Simulation summary

| Compound | Symmetry | Method | Result |
|---|---|---|---|
| orthorhombic H4I2Rb2SSe | #25 | r2SCAN | mean distance from S to its 2 nearest neighbours 1.354 Å |
| MgZn7SSe7 | P3m1 | HSE06 | calculated band gap 2.5 eV |
| Zr4SnGe | Imma | r2SCAN | volume 22 Å³/atom |
| tetragonal Co2FeGa | #123 | PBEsol | density of states within about 0.4 eV of the Fermi level 0.608 states/eV per atom; spin polarisation near the Fermi level -13.76 %; largest spin moment on one atom 2.762 μB |